Crystal  Space group  Method  Remark  Magnetic moment per atom [μ_B/atom]
Sb4Te3  #166  r2SCAN+rVV10  -  0.00
Ti6NiC4  C2/m  r2SCAN  the magnetic order is undecided  0.00
Pd2Bi  #139  r2SCAN  -  0.00
Ba5Bi2O2  #62  r2SCANh  -  0.00
YPS  #62  r2SCAN+rVV10  -  0.00
orthorhombic antimony triselenide  -  r2SCAN+D4  -  0.00
Pr3Si2O7Cl3  P21  r2SCAN+rVV10  4f moments left out  0.00
face-centered cubic gold  -  r2SCAN  -  0.00
ScGa15As12P4  #160  r2SCANh  -  0.00
MnZr3(P2O7)4  #1  r2SCAN  the magnetic order is undecided  0.07
La16Pd31B32C16Bi  #121  r2SCAN  -  0.00
CeRhSi2  #63  r2SCAN  -  0.00